| Compound | Symmetry | Method | Calculated Eg^dir [eV] |
|---|---|---|---|
| W₃Se₂S₄ | P6̄2m, no. 189 | HSE06 | 2.02 |